DFT results

When interstitial Mn in zinc-blende SiGe (F-43m) (an ordered alloy, charge +2, spin 5/2, about Td symmetry, nucleus: Mn with 4 Si at 2.51 to 2.52 Å and 6 Ge at 2.83 Å, part of the defect and with the most spin) is calculated with PBEsol on HSE06 geometries (remark: not checked against measurements), the ⁵⁵Mn quadrupole coupling constant CQ is 0.00 MHz. When an In atom (bonded to 6 O at 2.12 to 2.33 Å) in amorphous In-Ga oxide (In:Ga = 2:1) (defect-free, quenched sample 4) is calculated with r2SCAN (remark: such values missed their lab check, which had only other elements; a learned potential made the glass), the ¹¹⁵In NMR quadrupolar coupling parameter C_Q is -133 MHz and the quadrupolar asymmetry is 0.53.